Formula	Symmetry	Case	Theory	Remark	Result
orthorhombic W₃MoO₁₂	Pmm2, no. 25	biaxially strained by +1% in the (010) plane	DFT (PBEsol)	doubtful	mean electron effective mass 0.23 electron masses
tetragonal Hf₂Cu₂AlSiAs₂	P-4m2, no. 115	-	DFT (PBEsol)	-	bulk modulus 135 GPa